{"compound": "bare GaSb(110)", "system": "etch step *Ga + *SbH2 + HF(g) → *Ga-F + SbH3(g) (HF turning SbH2 into SbH3; once the site has reacted with 2 HF), 1.58 nm² cell", "method": "r2SCAN+rVV10", "remark": "the reference surface relaxed to a lower form", "Ga-F separation at the saddle point (bond formed in the reaction) [angstrom]": 1.88, "Sb-H separation at the saddle point (bond formed in the reaction) [angstrom]": 1.84, "r(F-H) at the TS, bond broken [angstrom]": 1.37, "r(Sb-Ga) at the TS, bond broken [angstrom]": 2.73, "ω_imag at the TS, lower bound on its absolute value [cm^-1]": 430}